At the HSE06 ΔSCF on r2SCAN+rVV10 geometries level, a surface Hf atom (bonded to 6 O, and to N of the adsorbate; 1.5 Å below the adsorbate-free surface's top heavy atom) beside intact adsorbed SiMe3(NHSiMe3) on hydroxylated m-HfO2(-111) with terminal and bridging OH coverages of 2.3 and 2.3 nm⁻² (coverage 0.76 per nm²) (remark: its lab check passed, but had no case like this; its calibration, in a metal, may not carry over; less sure for a transition metal in a compound) shows a core-level Hf 4f7/2 binding energy (from the vacuum level of the adsorbate-free surface, calibrated to one measured line) of 21.46 eV.